{"compound": "InGaZnO4 (amorphous, low density, 4.75 g/cm³)", "system": "H atom (neighbours Ga at 1.60 Å (which has 3 O), In at 2.33 Å (4 O); nearest O at 2.74 and 2.78 Å) at an O vacancy holding one H (charge 0; as H on metal; the missing O was bonded to 2 In and 1 Ga; nearest metals Ga at 1.8 Å, In at 2.3 Å, Zn at 2.9 Å, In at 3.0 Å and Ga at 3.1 Å)", "method": "LAK on r2SCAN geometries", "remark": "a learned potential made the glass; this form is never the stable one in HSE06", "s-projected atomic spin population (PAW sphere) [electrons]": 0.002}
{"compound": "amorphous In-Ga-O with In:Ga = 1:5", "system": "Ga atom (neighbours O at 1.78, 1.83 and 1.90 Å; nearest metal Ga at 3.19 Å; 1.88 Å from the defect) at an O vacancy (charge +1; the missing O was bonded to 3 Ga; nearest metals Ga at 1.9 Å, Ga at 2.0 Å, Ga at 2.4 Å, Ga at 2.9 Å and In at 3.7 Å)", "method": "HSE06 on r2SCAN geometries", "remark": "a learned potential made the glass; this form is never the stable one in HSE06", "s-projected atomic spin population (PAW sphere) [electrons]": 0.033, "α minus β p-electron population in the atom's PAW sphere [electrons]": 0.054, "l = 2 spin population in the atom's PAW augmentation sphere [electrons]": 0.014}
{"compound": "amorphous In-Zn-O with In:Zn = 2:1", "system": "In atom (neighbours O at 2.09, 2.12, 2.14 and 2.19 Å; H at 2.35 Å; nearest metal Zn at 3.11 Å; 2.16 Å from the defect) at an O vacancy holding one H (charge 0; as H on metal; the missing O was bonded to 2 In and 1 Zn; nearest metals In at 2.1 Å, In at 2.2 Å, Zn at 2.8 Å, In at 3.5 Å and Zn at 3.7 Å)", "method": "DFT (r2SCAN)", "remark": "a learned potential made the glass; it may ionize in a larger cell; this form is never the stable one in HSE06", "s-projected atomic spin population (PAW sphere) [electrons]": 0.006, "α minus β p-electron population in the atom's PAW sphere [electrons]": 0.003, "l = 2 spin population in the atom's PAW augmentation sphere [electrons]": 0.002}
{"compound": "amorphous Ga-Zn oxide (Ga:Zn = 2:1)", "system": "Zn atom (neighbours O at 1.94, 1.97, 1.97 and 2.34 Å; nearest metal Ga at 2.98 Å; 3.84 Å from the defect) at an O vacancy (charge +1; the missing O was bonded to 2 Ga and 1 Zn; nearest metals Ga at 1.7 Å, Zn at 2.3 Å, Ga at 3.1 Å, Ga at 3.3 Å and Ga at 3.4 Å)", "method": "DFT (r2SCAN)", "remark": "a learned potential made the glass; it may ionize in a larger cell; this form is never the stable one in HSE06", "s-projected atomic spin population (PAW sphere) [electrons]": 0.005, "α minus β p-electron population in the atom's PAW sphere [electrons]": 0.002, "l = 2 spin population in the atom's PAW augmentation sphere [electrons]": 0.002}
{"compound": "amorphous In-Ga-O with In:Ga = 1:2", "system": "O atom (neighbours Ga at 1.80 Å (which has 3 O), Ga at 1.89 Å (4 O); 1.94 Å from the defect) at an O vacancy with one H 3.7 Å away (charge 0; as H on metal; the missing O was bonded to 3 Ga; the metals nearest to the vacant site are Ga at 1.8 Å, Ga at 1.9 Å, In at 2.7 Å, Ga at 2.9 Å and Ga at 3.8 Å)", "method": "LAK on r2SCAN geometries", "remark": "a learned potential made the glass; this form is never the stable one in HSE06", "s-projected atomic spin population (PAW sphere) [electrons]": 0.011, "α minus β p-electron population in the atom's PAW sphere [electrons]": 0.056}
{"compound": "non-crystalline Ga2O3", "system": "O atom (neighbours Ga at 1.79 Å (which has 3 O), Ga at 1.90 Å (5 O), Ga at 2.21 Å (5 O); 2.64 Å from the defect) at an O vacancy with one H 2.1 Å away (charge 0; as H on metal; the missing O was bonded to 3 Ga; the metals nearest to the vacant site are Ga at 1.1 Å, Ga at 1.8 Å, Ga at 3.0 Å, Ga at 3.5 Å and Ga at 3.7 Å)", "method": "HSE06 on r2SCAN geometries", "remark": "a learned potential made the glass; this form is never the stable one in HSE06", "s-projected atomic spin population (PAW sphere) [electrons]": 0.004, "α minus β p-electron population in the atom's PAW sphere [electrons]": 0.084}
{"compound": "amorphous Ga-Zn-O with Ga:Zn = 1:1", "system": "Zn atom (neighbours O at 1.90, 1.95 and 2.04 Å; nearest metal Ga at 2.68 Å; 2.38 Å from the defect) at an O vacancy (charge +1; the missing O was bonded to 2 Ga and 1 Zn; nearest metals Ga at 1.6 Å, Ga at 2.0 Å, Zn at 2.4 Å, Zn at 3.1 Å and Zn at 3.2 Å)", "method": "HSE06 on r2SCAN geometries", "remark": "a learned potential made the glass; this form is never the stable one in HSE06", "s-projected atomic spin population (PAW sphere) [electrons]": 0.035, "α minus β p-electron population in the atom's PAW sphere [electrons]": 0.055, "l = 2 spin population in the atom's PAW augmentation sphere [electrons]": 0.019}
{"compound": "amorphous In-Ga-Zn oxide (In:Ga:Zn = 10:1:1)", "system": "O atom (neighbours In at 2.09 Å (which has 5 O), In at 2.13 Å (4 O), In at 2.14 Å (5 O), In at 2.43 Å (7 O); 2.78 Å from the defect) at an O vacancy (charge +1; the missing O was bonded to 2 In and 1 Ga; nearest metals In at 1.8 Å, In at 2.2 Å, Ga at 2.8 Å, In at 3.2 Å and In at 3.5 Å)", "method": "DFT (r2SCAN)", "remark": "a learned potential made the glass; it may ionize in a larger cell; this form is never the stable one in HSE06", "s-projected atomic spin population (PAW sphere) [electrons]": 0.007, "α minus β p-electron population in the atom's PAW sphere [electrons]": 0.062}
{"compound": "amorphous indium gallium zinc oxide with an atomic ratio of In:Ga:Zn = 1:3:6", "system": "O atom (neighbours Zn at 1.96 Å (which has 3 O), Zn at 2.05 Å (4 O), In at 2.19 Å (5 O), In at 2.26 Å (5 O); 2.94 Å from the defect) at an O vacancy holding one H (charge 0; as H on metal; the missing O was bonded to 1 Ga and 3 Zn; nearest metals Zn at 1.5 Å, Zn at 1.9 Å, Zn at 2.3 Å, Ga at 2.5 Å and In at 3.6 Å)", "method": "LAK on r2SCAN geometries", "remark": "a learned potential made the glass; it may ionize in a larger cell; this form is never the stable one in HSE06", "s-projected atomic spin population (PAW sphere) [electrons]": 0.005, "α minus β p-electron population in the atom's PAW sphere [electrons]": 0.040}
{"compound": "amorphous indium gallium zinc oxide with an atomic ratio of In:Ga:Zn = 1:2:1", "system": "H atom (neighbours In at 1.79 Å (which has 5 O), Ga at 2.02 Å (5 O), Zn at 2.04 Å (4 O); nearest O at 2.37 and 2.41 Å) at an O vacancy with one H 3.8 Å away (charge 0; as H on metal; the missing O was bonded to 1 In and 2 Ga; the metals nearest to the vacant site are In at 1.5 Å, Ga at 1.8 Å, Zn at 2.3 Å, Ga at 2.8 Å and Zn at 3.7 Å)", "method": "LAK on r2SCAN geometries", "remark": "a learned potential made the glass; this form is never the stable one in HSE06", "s-projected atomic spin population (PAW sphere) [electrons]": 0.005}
{"compound": "amorphous In-Ga-Zn oxide (In:Ga:Zn = 3:1:1)", "system": "H atom (neighbours In at 1.83 Å (which has 5 O), In at 1.97 Å (4 O); nearest O at 2.79 and 2.79 Å) at an O vacancy holding one H (charge 0; as H on metal; the missing O was bonded to 3 In; nearest metals In at 2.0 Å, In at 2.1 Å, In at 2.1 Å, Ga at 3.5 Å and In at 3.8 Å)", "method": "DFT (r2SCAN)", "remark": "a learned potential made the glass; it may ionize in a larger cell; this form is never the stable one in HSE06", "s-projected atomic spin population (PAW sphere) [electrons]": 0.024}
{"compound": "amorphous Ga-Zn oxide (Ga:Zn = 1:5)", "system": "Zn atom (neighbours O at 1.92, 1.95, 1.95 and 2.05 Å; nearest metal Ga at 3.06 Å; 5.05 Å from the defect) at an O vacancy holding one H (charge 0; as H on metal; the missing O was bonded to 4 Zn; nearest metals Zn at 2.0 Å, Zn at 2.0 Å, Zn at 2.1 Å, Zn at 2.3 Å and Zn at 3.5 Å)", "method": "DFT (r2SCAN)", "remark": "a learned potential made the glass; it may ionize in a larger cell; this form is never the stable one in HSE06", "s-projected atomic spin population (PAW sphere) [electrons]": 0.003, "α minus β p-electron population in the atom's PAW sphere [electrons]": 0.002, "l = 2 spin population in the atom's PAW augmentation sphere [electrons]": 0.002}